| Formula | Symmetry | Case | Functional | Remark | Result |
|---|---|---|---|---|---|
| Sr2OIBr | Ima2 | -1.5% biaxial strain in the (100) plane | vdW-DF-cx | - | E_strained − E_unstrained 2.739 meV atom⁻¹; mean in-plane stress (negative in compression) -1.057 GPa |
| Bi3In4Se | I-42m | - | SevenNet-0 (machine-learned potential) | - | heat of formation -0.12 eV atom⁻¹ |
| Ni2B | I4/mcm | +2.4% uniaxial strain along [001] | HSE | without LO-TO splitting | maximum zone-center phonon frequency (no LO-TO splitting) 452 cm^-1 |
| β-PbO2 | P42/mnm | -1.2% biaxial strain in the (100) plane | vdW-DF3-opt1 | - | E_strained − E_unstrained -0.392 meV atom⁻¹; mean in-plane stress (negative in compression) -0.940 GPa |